First-principles data

| Compound | Symmetry | Case | Method | Result |
|---|---|---|---|---|
| 1T-PtTe2 | - | - | LDA | density of electronic states g(E) within roughly 0.2 eV on either side of the Fermi level 0.422 states/eV per atom; G_VRH 36.84 GPa; Hill-averaged Young's modulus 94.54 GPa; c11 156.8 GPa; c12 58.09 GPa; c13 50.17 GPa |
| VNbC2 (vanadium niobium carbide) | P-6m2 | constrained to the TaNbC2 lattice | LAK | density of electronic states g(E) within roughly 0.2 eV on either side of the Fermi level 0.311 states/eV per atom |
| CdCuO2 (cadmium copper oxide) | P4/mmm | - | PBEsol | density of electronic states g(E) within roughly 0.2 eV on either side of the Fermi level 0.593 states/eV per atom; average electron speed at the Fermi level 3.472 10⁵ m/s |
| ordered Hf0.25Ti0.75Si | Pm | - | r2SCAN | density of electronic states g(E) within roughly 0.2 eV on either side of the Fermi level 0.270 states/eV per atom |
| WC-type MoN | P-6m2 | +1.6% (0001) biaxial strain | r2SCAN | density of electronic states g(E) within roughly 0.2 eV on either side of the Fermi level 0.545 states/eV per atom; average electron speed at the Fermi level 6.238 10⁵ m/s; E_strain 10.26 meV atom⁻¹; mean in-plane stress (negative in compression) 10.15 GPa |
| Co-Pd compound Co9Pd | Amm2 | - | PBE | density of electronic states g(E) within roughly 0.2 eV on either side of the Fermi level 0.870 states/eV per atom; spin polarisation in the vicinity of the Fermi level -65.32 %; largest single-site spin moment (m_max) 1.782 μ_B |
| NiCo3Si4 (nickel cobalt silicide) | R3 | - | PBEsol | density of electronic states g(E) within roughly 0.2 eV on either side of the Fermi level 0.389 states/eV per atom |
| Pt2PdNiSi4 | Pm | +1% uniaxial strain along [001] | PBE | density of electronic states g(E) within roughly 0.2 eV on either side of the Fermi level 0.317 states/eV per atom; E_strain 0.731 meV atom⁻¹; uniaxial stress (tension positive) 1.440 GPa |
| SnZnTe2 (tin zinc telluride) | Cm | - | PBEsol | density of electronic states g(E) within roughly 0.2 eV on either side of the Fermi level 0.237 states/eV per atom; average electron speed at the Fermi level 7.832 10⁵ m/s; G_VRH 20.44 GPa; Hill-averaged Young's modulus 53.34 GPa; Poisson's ratio (Voigt–Reuss–Hill average) 0.305; longitudinal sound velocity v_l (polycrystalline) 3.312 km s⁻¹ |
| Fe3NiB2 (iron nickel boride) | Fmm2 | - | AM05 | density of electronic states g(E) within roughly 0.2 eV on either side of the Fermi level 0.859 states/eV per atom; spin polarisation in the vicinity of the Fermi level -18.92 %; largest single-site spin moment (m_max) 1.815 μ_B |
| C49 ZrSi2 | - | +1% (001) biaxial strain | PBEsol | density of electronic states g(E) within roughly 0.2 eV on either side of the Fermi level 0.239 states/eV per atom; E_strain 2.647 meV atom⁻¹; mean in-plane stress (negative in compression) 2.468 GPa |
| Na-Zn-Sn compound Na6ZnSn2 | C2/m | - | PBEsol | density of electronic states g(E) within roughly 0.2 eV on either side of the Fermi level 0.115 states/eV per atom |